DFT results

Calculations on a neutral V_Sn center (4-fold site) in La2Ir4Sn3Sb (P-4m2) (30-atom host supercell, chemical potentials taken from the elemental phases) with DFT-PBEsol yield a formation energy of 2.36 eV. With optB86b-vdW, we obtain for a neutral H_i center in MgCd5S2Te4 (P1) (24-atom host supercell, chemical potentials taken from the elemental phases) (remark: doubtful: it includes the strain energy of another functional's geometry) a formation energy of 1.56 eV.